Q: What does PBE give for ScIn7N8 (C2/m)?
A: The calculated energy gap is 0.15 eV.

In experiments on unstrained GaAs0.5Sb0.5 (alloy, F-43m), the band gap is 0.81 eV.
Task: estimate the LDA result for Ga2SbAs (P-4m2) (+1.12% shear strain between [100] and [001]) (remark: doubtful: the gap is so narrow that the bands may be crossed or inverted).
Answer: calculated energy gap 0.07 eV

Experiment gives PbTe (Fm-3m) a band gap of 0.3 eV (rock-salt).
Task: estimate the PBEsol result for altaite (lead telluride).
Answer: calculated energy gap 0.65 eV

Q: What does PBE0@PBE give for NaAgCl₂ (P4/mmm, No. 123) (under biaxial strain of +0.8% in the (110) plane)?
A: The calculated energy gap is 3.58 eV.